Computed values

crystal  space group  system  functional  remark  result
Ba2Ag2NiO2Se2  I4/mmm  neutral Ag vacancy, Ag-rich  r2SCAN meta-GGA  -  unrelaxed defect formation energy 0.78 eV
rhombohedral CuGePS  R3m  germanium antisite on the copper site (Ge$_{\mathrm{Cu}}$)  r²SCAN with HSE06 band edges  further charges may be stable  E(+3/+2) - E$_{VBM}$ 0.02 eV; E$_{CBM}$ - E(+3/+2) 0.62 eV; E(+2/+1) - E$_{VBM}$ 0.06 eV; E$_{CBM}$ - E(+2/+1) 0.58 eV; E(+1/0) - E$_{VBM}$ 0.62 eV; E$_{CBM}$ - E(+1/0) 0.03 eV
monoclinic Ca$_{4}$Ni$_{3}$C$_{5}$  C2/m  (100) surface plane, Ca termination above C  r2SCAN meta-GGA  -  direction-averaged surface stress (tensile positive) 1.2 N/m
tetragonal In$_{2}$TeSe$_{4}$  I4/m  selenium antisite on the indium site (Se$_{\mathrm{In}}$)  r²SCAN+rVV10 with HSE06 band edges  further charges may be stable  E$_{ZPL}$ (electron capture, initial charge 0) 1.26 eV; Franck–Condon shift for electron capture at charge 0 0.34 eV; mean phonon energy ħω for electron capture at q = 0 13 meV; S (Huang–Rhys, lower bound) for e⁻ capture at q = 0 25.7; classical barrier for nonradiative electron capture in the 0 charge state 0.61 eV; photoluminescence peak energy for radiative recombination of a conduction-band electron with the defect in charge state 0 0.91 eV
orthorhombic Y$_{2}$TiO$_{5}$  -  yttrium self-interstitial (Y$_{\mathrm{i}}$), in the growth regime where the defect forms most readily  r²SCAN with HSE06 band edges  further charges may be stable  defect formation energy E^f for a mid-gap Fermi level -0.35 eV
monoclinic ordered In$_{0.25}$Al$_{0.75}$N  Cm  nitrogen self-interstitial (N$_{\mathrm{i}}$), in equilibrium with the competing phases the host would decompose into  r²SCAN with HSE06 band edges  -  defect formation energy E^f for a mid-gap Fermi level 3.50 eV
cubic ordered Ga$_{0.25}$Al$_{0.75}$Sb  P$\bar{4}$3m  neutral gallium monovacancy (V$_{\mathrm{Ga}}$), Ga-rich regime  r²SCAN+rVV10  -  formation energy 2.93 eV
Mg$_{x}$Zn$_{1-x}$Te (x = 0.25)  P6$_{3}$mc  configurationally random alloy  r²SCAN+rVV10  -  average Mg–Te nearest-neighbor distance 2.76 Å; average Zn–Te nearest-neighbor distance 2.64 Å
tetragonal SrNi$_{2}$Sn$_{2}$  P4/nmm  (101) surface plane, a half-occupied layer of Sr termination above NiSn  r2SCAN meta-GGA  -  outward shift δz of outer Sr atoms with respect to mid-slab -0.18 Å
triclinic Lu$_{4}$Zr$_{3}$O$_{12}$  P1  fluorine incorporated on the oxygen sublattice (F$_{\mathrm{O}}$), 1a (0.07, 0.6, 0.9)  HSE06 hybrid DFT  -  E(+1/0) - E$_{VBM}$ 5.05 eV; E$_{CBM}$ - E(+1/0) 0.91 eV; E(0/-1) - E$_{VBM}$ 5.06 eV; E$_{CBM}$ - E(0/-1) 0.89 eV
CuAu-I ordered In$_{0.5}$Ga$_{0.5}$As  -  silicon–vacancy defect pair (Si$_{\mathrm{Ga}}$–V$_{\mathrm{As}}$), ordered alloy structure  HSE06 hybrid DFT  -  binding energy ((Si$_{\mathrm{Ga}}$-V$_{\mathrm{As}}$)$^{••}$ from Si$_{\mathrm{Ga}}^{•}$ + V$_{\mathrm{As}}^{•}$, isolated defects minus complex) -0.68 eV; binding energy ((Si$_{\mathrm{Ga}}$-V$_{\mathrm{As}}$)$^{•}$ from Si$_{\mathrm{Ga}}^{•}$ + V$_{\mathrm{As}}^{•}$ + e⁻, isolated defects minus complex) -0.14 eV; binding energy ((Si$_{\mathrm{Ga}}$-V$_{\mathrm{As}}$)$^{×}$ from Si$_{\mathrm{Ga}}^{•}$ + V$_{\mathrm{As}}^{•}$ + 2 e⁻, isolated defects minus complex) 0.12 eV
kesterite Ag$_{2}$ZnSiSe$_{4}$  -  -  r2SCAN meta-GGA  -  energy above the convex hull 6 meV atom⁻¹; cohesive energy per atom 3.22 eV atom⁻¹; density 5.38 g/cc
cubic Dy$_{2}$O$_{3}$  Ia$\bar{3}$  sodium incorporated on the dysprosium sublattice (Na$_{\mathrm{Dy}}$), 8a (0, 0, 0)  HSE06 hybrid DFT  further charges may be stable; 4f levels left out  E(+2/-1) - E$_{VBM}$ 0.96 eV; E$_{CBM}$ - E(+2/-1) 4.52 eV; E(-1/-2) - E$_{VBM}$ 1.09 eV; E$_{CBM}$ - E(-1/-2) 4.40 eV
half-Heusler ScNiBi  F$\bar{4}$3m  -  r²SCAN with HSE06 band edges  -  p-type doping limit above the VBM -1.25 eV; n-type pinning energy below the conduction band minimum -0.59 eV
tetragonal Sc$_{2}$PdAg  P4/mmm  (102) surface plane, Sc$_{2}$PdAg termination above Sc$_{2}$PdAg  r2SCAN meta-GGA  -  vacuum work function 3.55 eV
tetragonal MgSb$_{2}$O$_{4}$  P4$_{2}$/mbc  -  r2SCAN meta-GGA  -  V/N 15.4 Å3/atom